When N on O's site in amorphous In-Ga-Zn oxide (In:Ga:Zn = 10:1:1) (at an O site originally bonded to In at 2.15 Å, In at 2.15 Å, In at 2.21 Å, In at 2.21 Å, Fermi level at the conduction band minimum, against ½N2 and ½O2) is calculated with DD-PBE0 (remark: a learned potential made the glass; not checked against measurements, and a related check on crystals missed; a single hole may be bound too weakly; one site in one model), the formation energy (charge 0) is 4.98 eV.